Computed values

[SevenNet-0 (machine-learned potential)] Ni6Pd2Ge7Si (space group Pm, #6) (remark: without LO-TO splitting): highest optical phonon frequency at Γ = 349 cm⁻¹
[PBE+D3(BJ)] Ga2In2SSe3 (space group P3m1, #156), under biaxial strain of +4.5% in the (0001) plane (remark: without LO-TO splitting): highest optical phonon frequency at Γ = 260 cm⁻¹
[DFT (LDA)] SnSrO2 (space group P4mm, #99) (remark: doubtful: it relaxed to a cell whose proportions differ from the given one's by over 8%; without LO-TO splitting): highest optical phonon frequency at Γ = 376 cm⁻¹
[AM05] CaCd2 (space group I4/mmm) (remark: without LO-TO splitting): highest optical phonon frequency at Γ = 172 cm⁻¹